Simulation summary

Q: What does HSE give for BaAgZnGa2 (I-4m2)?
A: The elastic constant C33 is 72.14 GPa, the elastic constant C44 is 31.41 GPa, the Poisson's ratio (Hill average) is 0.270, the longitudinal speed of sound in a polycrystal is 3.650 km/s, the transverse speed of sound in a polycrystal is 2.047 km/s and the elastic Debye temperature is 237.8 K.